First-principles data

With GGA-PBEsol, we obtain for Co2CuAl3 (C2/m, monoclinic) (remark: doubtful: the cell and its end members may not have kept one structure) a CoAl–CuAl mixing energy (Pm-3m endmembers as reference) of -2.564 meV atom⁻¹.